Calculated properties

mBEEF run on Nb3Ru (Cmcm, no. 63) finished: density of states within about 0.2 eV of the Fermi energy = 0.578 states/eV per atom
PBEsol run on Ta5Mo2 (001) surface (C2/m, no. 12), d_slab = 14.3 Å finished: density of states within about 0.2 eV of the Fermi energy = 0.853 states/eV per atom
r2SCAN+rVV10 run on IrNi3CuAl5 (110) surface (P4mm, no. 99), d_slab = 8.2 Å finished: density of states within about 0.2 eV of the Fermi energy = 0.441 states/eV per atom
HSE06 run on SrPtAuAl5 (100) surface (Imm2, no. 44), d_slab = 6.2 Å (remark: doubtful) finished: density of states within about 0.2 eV of the Fermi energy = 0.311 states/eV per atom
HISS run on NiCu5 (10-10) surface (P-3m1, no. 164), d_slab = 8.7 Å finished: density of states within about 0.2 eV of the Fermi energy = 0.218 states/eV per atom, spin polarisation of the electronic states near the Fermi level = -2.86 %, maximum spin magnetic moment on a single atom = 0.976 Bohr magnetons
HSE06 run on Np2Ni2In (P4/mbm), (100) surface, 10.5 Å film (remark: not the ground state) finished: density of states within about 0.2 eV of the Fermi energy = 0.448 states/eV per atom, spin polarisation of the electronic states near the Fermi level = 8.35 %, maximum spin magnetic moment on a single atom = 3.687 Bohr magnetons
PBEsol run on AuAgIn, (001) film, about 9 Å thick, with Sn for the outermost Au (remark: doubtful) finished: density of states within about 0.2 eV of the Fermi energy = 0.328 states/eV per atom
r2SCAN run on Ba6Pd2Zn (11-20) surface (P-31m, no. 162), d_slab = 11.8 Å finished: density of states within about 0.2 eV of the Fermi energy = 0.758 states/eV per atom